With ωB97X-D3(BJ), we obtain for the saddle point for the gas-phase ReF₆ + AlH(CH₃)₂ → ReHF₅ + Al(CH₃)₂F ligand-exchange reaction (doublet path, step 2 of 2) a magnitude of the imaginary wavenumber of 72 cm⁻¹, a total Hirshfeld charge of the reactant 1 fragment of -0.30 e and a net spin population on the first reactant fragment of 1.01.
Calculations on TS-2 of aqueous H₂O₂ attack, O–O bond preserved, cleaving the Ta–O bond in TaO(OH)₂-OTaO(OH)₂, a Ta₂O₅ cluster model (3 further explicit waters, etchant at 1 mol/L, a path on which the metal first binds the new group; at this point: H transfer) with B3LYP-D4/C-PCM yield a magnitude of the imaginary wavenumber of 519 cm⁻¹.